Calculated properties

[r2SCAN] CO2 (carbon dioxide) (C2/c), at 1.5 GPa: electron effective mass = 0.68 m_0
[PBEsol] Pb2AlNbO6 (Fm-3m): electron effective mass = 0.56 m_0
[PBEsol] open-framework Si (Si24) (Cmcm), +1.6% uniaxial strain along [001], other dimensions held (remark: doubtful: the result may have an error that comes from the set-up or the analysis): electron effective mass = 0.28 m_0 [lab value: unstrained Si (phase not stated): electron mass = 0.19 m_e (lowest value of the anisotropic mass)]
[PBEsol] ordered Cd0.6Zn0.4Te (Cm): electron effective mass = 0.06 m_0
[MGGAC] SnTiF6 (Fm-3m) (remark: doubtful): electron effective mass = 5.56 m_0
[r2SCAN] Mg4Zn3O7 (R-3m), (0001) biaxial strain, ε∥ = -3%, ε⊥ = 0: electron effective mass = 0.39 m_0
[HSE06] wolframite-type gallium tantalate, (010)-plane biaxial strain: +1%: electron effective mass = 0.85 m_0
[MS-PBEl] ZnSnSSe (P6_3mc), (0001)-plane biaxial strain: +0.5%: electron effective mass = 0.45 m_0